According to DFT (PBEsol), a tetragonal lanthanum carbide(001) slab [I4/mmm, tetragonal] (9.8 Å film) has a surface energy per unit area of 0.93 J m-2. According to DFT (PBEsol), the (001) surface of MoPt2-type VPt2 [Immm] (4.2 Å film) has a surface energy per unit area of 2.71 J m-2. At the rigid-ion Morse (force field) level, an orthorhombic O₅Sc₂Sn(001) slab [Cmcm, orthorhombic] (5.2 Å film) shows a surface energy per unit area of 1.47 J m-2. According to PET-OMAD-S (machine-learned potential), a fcc metallic silver(001) slab (10.4 Å film) has a surface energy per unit area of 1.16 J m-2. In the lab, Ag (Fm-3m) shows a mean surface energy of 1.12 J/m² (polycrystal). According to DFT (LDA), the (110) surface of Heusler Ru2TiSn [Fm-3m] (4.4 Å film) (remark: doubtful: it includes the strain energy of another functional's geometry) has a surface energy per unit area of 2.28 J m-2. According to DFT (PBE), the (110) surface of rock-salt HfN [Fm-3m] (9.5 Å film) (remark: doubtful: it includes the strain energy of another functional's geometry) has a surface energy per unit area of 2.59 J m-2. At the DFT (PBE) level, a hexagonal tungsten mononitride(101̄0) slab [P6₃mc, hexagonal] (5.0 Å film) (remark: doubtful: it includes the strain energy of another functional's geometry) shows a surface energy per unit area of 1.07 J m-2. According to DFT (r2SCAN), an orthorhombic CoFe₂Ni(100) slab [Imm2, orthorhombic] (3.7 Å film) (remark: doubtful: it includes the strain energy of another functional's geometry) has a surface energy per unit area of 2.21 J m-2.